First-principles data

When the thermal ALD cycle MoBr4 / purge / N2H4 / purge for Mo on Mo(110) (doses: 10 Pa for 2 s then 100 Pa for 10 s, with 5 s purges) is calculated with a mean-field microkinetic model on rev-vdW-DF2 (worse than guessing on published processes) (remark: this model missed its lab check; saturation is unsure, as dense layers rebuild the surface; no growth of Mo, with solid MoN favoured; that may be false, as this functional puts deposition too far uphill), the net Mo growth per cycle at 200 °C is 0.00 atoms/nm², the net Mo growth per cycle at 300 °C is 0.00 atoms/nm² and the net Mo growth per cycle at 400 °C is 0.053 atoms/nm².